Calculated properties

| compound | case | functional | remark | minimum Si–O bond length [angstrom] | longest Si-O bond distance [angstrom] | Si–Si(adsorbate) bond length [angstrom] |
|---|---|---|---|---|---|---|
| amorphous SiO2 with 4.1 OH per nm² | surface Si atom (bonded to 3 O, and to Si of the adsorbate; 3.3 Å below the adsorbate-free surface's top heavy atom) beside reacted SiCl2 (inserted into a surface Si-O bond), coverage 0.69 per nm² | r2SCAN+rVV10 | one small patch, and a learned potential made the glass; the surface is metastable, as it has a lower form; other products may be lower | 1.62 | 1.63 | 2.40 |